First-principles data

[DD-PBE0 on HSE06 geometries] GaP, interstitial H atom, charge 0, spin 1/2, about C3v symmetry, nucleus: Ga with 4 P at 2.35 to 2.38 Å and 1 H at 2.53 Å, 3.9 Å from the atom with the most spin, mean of 3 alike (remark: this charge is never the stable one; the isotropic part lacks core polarization): Fermi contact term for ⁶⁹Ga = 238 MHz, Ga-69 dipolar hyperfine constant A_dip (A∥ = A_iso + 2A_dip) = 7.70 MHz
[RPBE] NiAl [Pm-3m], Fe on Ni's site (remark: not checked against measurements; it's magnetic in only some functionals): relative formation energy of Fe (most stable site = 0) under extreme Ni-rich conditions, at which a native defect forms at no energy cost = 0.37 eV, relative formation energy of Fe (most stable site = 0) under extreme Al-rich conditions, at which a native defect forms at no energy cost = 0.00 eV, defect formation energy relative to the lowest-energy Fe site, with chemical potentials halfway between their extremes = 0.00 eV